Calculated properties

initially bare (100) surface of MgO after O→S exchange of 5.7 per nm², 1.41 nm^2 surface supercell by HSE06//r2SCAN+rVV10 (remark: a rebuilt layer, which a real surface needn't reach) → shift of the vacuum level from the unmodified surface (against the potential deep in the slab) 2.14 eV
(11-20) face of 4H-SiC, initially bare, after uptake of 1.9 I per square nanometre, 1.07 nm^2 surface supercell by RPBE//r2SCAN+rVV10 (remark: r2SCAN+rVV10 missed its lab check on level shifts) → shift of the vacuum level from the unmodified surface (against the potential deep in the slab) -0.15 eV
Si(111) surface, reconstructed (2×2) with adatoms and rest atoms and initially bare, after adsorbing 7.8 HCl per square nanometre, 1.53 nm^2 surface supercell by RPBE//r2SCAN+rVV10 (remark: a rebuilt layer, which a real surface needn't reach; r2SCAN+rVV10 missed its lab check on level shifts) → shift of the vacuum level from the unmodified surface (against the potential deep in the slab) 0.66 eV
initially bare α-Al2O3(1-102), after replacing 0.8 O per nm² by S, 1.22 nm^2 surface supercell by HSE06//r2SCAN+rVV10 → shift of the vacuum level from the unmodified surface (against the potential deep in the slab) 0.40 eV
SrO-terminated (001) face of tetragonal SrTiO3, bare to begin with, after each of 2.5 O per nm² is replaced by 2 Br, 1.21 nm^2 surface supercell by RPBE//r2SCAN+rVV10 (remark: a rebuilt layer, which a real surface needn't reach) → shift of the vacuum level from the unmodified surface (against the potential deep in the slab) 3.19 eV
GaN(10-10) terminated by one OH per top Ga and one H per top N, after OH→F substitution of 2.0 per nm², 0.99 nm^2 surface supercell by rev-vdW-DF2//r2SCAN+rVV10 → shift of the vacuum level from the unmodified surface (against the potential deep in the slab) 0.45 eV
HBr-adsorbed Cu2O(111) (surface density 0.8 HBr nm⁻², no preadsorbed species), 1.24 nm^2 surface supercell by RPBE//r2SCAN+rVV10 (remark: a rebuilt layer, which a real surface needn't reach; its electronic state is in doubt) → shift of the vacuum level from the unmodified surface (against the potential deep in the slab) -0.04 eV
Ge(111), with one H on each top Ge atom, after adsorbing 1.6 HF per nm², 1.25 nm² cell by r2SCAN+rVV10 (remark: a rebuilt layer, which a real surface needn't reach; this method missed its lab check on level shifts) → shift of the vacuum level from the unmodified surface (against the potential deep in the slab) 0.58 eV
HCl-exposed a-HfO2 (initially 6.7 OH/nm²), HCl uptake 6.7 nm⁻², 1.20 nm^2 surface supercell by HSE06//r2SCAN+rVV10 (remark: a rebuilt layer, which a real surface needn't reach; one patch of a glass that a learned potential made) → shift of the vacuum level from the unmodified surface (against the potential deep in the slab) 1.76 eV